| Compound | Space group | Method | Remark | Energy relative to the composition-weighted average of MoRh2Cu and MoCo2Cu in their I4/mmm forms [meV per atom] |
|---|---|---|---|---|
| Mo2CoRh3Cu2 | C222 | r2SCAN-L | doubtful: it includes the strain energy of another functional's geometry | 18.71 |